DFT results

compound  symmetry  theory  remark  result
MoCr$_{2}$O$_{8}$  Cm, no. 8  r²SCAN+U+rVV10 shifted to the HSE06 gap  -  onset of direct absorption at 1 per μm 2.76 eV; calculated onset above band gap 0.05 eV; onset of direct absorption at 10 per μm 2.86 eV; direct absorption at 589 nm 0.00 per μm; efficiency of an ideal solar cell 0.5 μm thick by direct absorption 7.6 %
Y2NbPt3Ge4  P-4m2  r2SCAN meta-GGA  -  states at the Fermi level 0.36 per eV per atom
GaRh$_{3}$  Imm2, no. 44  r2SCAN meta-GGA  -  permittivity at 633 nm (ε1) -9.0; permittivity at 633 nm (ε2) 29
Ni$_{5}$ZrP  P4/mmm, no. 123  r2SCAN meta-GGA  -  formation energy -0.46 eV per atom
SnSr$_{6}$Ge$_{2}$  Immm, no. 71  r2SCAN meta-GGA  -  net spin moment (with spin-orbit coupling) 1.96 μB per formula unit
LaCm$_{3}$O$_{4}$Cl$_{4}$  Amm2, no. 38  r2SCAN meta-GGA  -  distance to the next valence band of its spin 0.04 eV
CuCa$_{2}$SrF$_{8}$  P-1, no. 2  r²SCAN+U  -  quadrupole coupling size (Ca) 1.51 MHz; highest NQR line (Ca) 0.312 MHz; field gradient Vzz (Cu) -17.9 ×10²¹ V/m²; field gradient's asymmetry (Cu) 0.18; quadrupole coupling size (Cu) 95.0 MHz; highest NQR line (Cu) 47.8 MHz
TiCe$_{2}$Na$_{3}$Se$_{6}$  C2/m, no. 12  r²SCAN+rVV10  -  magnetic moment 0.25 μB per atom
Au$_{2}$Ba$_{3}$Si$_{4}$  C2/m, no. 12  r2SCAN meta-GGA  -  mean interband ε2 from 800 to 2500 nm 18
Ni$_{5}$Ti  Cmmm, no. 65  r2SCAN meta-GGA  -  volume 11.1 Å³ per atom
CaWP$_{2}$O$_{8}$  C2/m, no. 12  r²SCAN+U  -  nearest neighbours (P–O) 1.50 Å; nearest neighbours (W–O) 1.97 Å; nearest neighbours (Ca–O) 2.33 Å
NaMgRhF6  P-31c  r2SCAN meta-GGA  -  energy above hull 8 meV/atom; cohesive energy 4.27 eV/atom; density 3.84 g/cm³
Ca2Pt7AlAs3  I-4m2  r2SCAN meta-GGA  -  nearest neighbours (Pt–As) 2.38 Å; nearest neighbours (Pt–Al) 2.75 Å; nearest neighbours (Pt–Pt) 2.75 Å; nearest neighbours (Ca–Pt) 3.07 Å
Ba3Pt2Bi3  Cmcm  r²SCAN+rVV10  -  nearest neighbours (Pt–Bi) 2.79 Å; nearest neighbours (Ba–Bi) 3.42 Å
Cu$_{5}$Ni$_{6}$Nb  P2/m, no. 10  r2SCAN meta-GGA  -  interband ε2 (3 eV) 13; interband ε2 (5 eV) 7.1
Eu  Cmme, no. 67  r2SCAN meta-GGA  -  plasma frequency 1.59 eV; rms Fermi velocity 2.70 ×10⁵ m/s; resistivity times mean free path 55.6 ×10⁻¹⁶ Ω m²; lowest plasma frequency 0.94 eV; highest plasma frequency 1.90 eV; resistivity times mean free path along best axis 39.4 ×10⁻¹⁶ Ω m²
SrGa$_{3}$CmO$_{7}$  Cmm2, no. 35  r2SCAN meta-GGA  -  energy above hull 3 meV/atom; cohesive energy 5.45 eV/atom; density 6.44 g/cm³; net moment 0.00 μB per formula unit; formation energy with spin-orbit coupling -2.611 eV/atom
SmTlSe$_{2}$  R-3m, no. 166  HSE06 hybrid DFT  4f levels left out  calculated band gap 1.66 eV
GaCoY  Pnma, no. 62  r2SCAN meta-GGA  -  log moment slope with log volume 1.34; hydrostatic bulk modulus 79.7 GPa
ZnSiTeO6  P-31c  r2SCAN meta-GGA  -  nearest neighbours (Si–O) 1.79 Å; nearest neighbours (Te–O) 1.92 Å; nearest neighbours (Zn–O) 2.15 Å
ZnPt$_{3}$Y$_{2}$  Fmmm, no. 69  r2SCAN meta-GGA  -  states at Fermi level with spin-orbit coupling 0.68 per eV per atom; cohesive energy with spin-orbit coupling 5.19 eV/atom
PaMg$_{2}$Rb$_{3}$Se$_{6}$  C2/m, no. 12  r²SCAN+rVV10  -  energy above hull 5 meV/atom; cohesive energy 3.98 eV/atom; density 4.93 g/cm³; formation energy with spin-orbit coupling -1.552 eV/atom
VTaNaO$_{5}$  C2/c, no. 15  r²SCAN+U  -  energy above hull 62 meV/atom; density 5.30 g/cm³; formation energy with spin-orbit coupling -2.735 eV/atom
Be$_{13}$Mg  Fm-3c, no. 226  r2SCAN meta-GGA  -  permittivity at 633 nm (ε1) 11; permittivity at 633 nm (ε2) 33